First-principles data

SnC (P3m1), (11-20) surface, 5.4 Å film by PBE -> E_surf 0.76 J m⁻²
W3Ge2Si4 (C2/m) by SCAN -> D(E) averaged from about 0.4 eV below to about 0.4 eV above EF 0.126 states/eV per atom
TaMoC2 (tantalum molybdenum carbide) (#187) by LDA -> D(E) averaged from about 0.4 eV below to about 0.4 eV above EF 0.500 states/eV per atom
orthorhombic Bi2Se3 (#62), (001)-oriented surface, film thickness 11.4 Å by PBE -> electron affinity 4.23 eV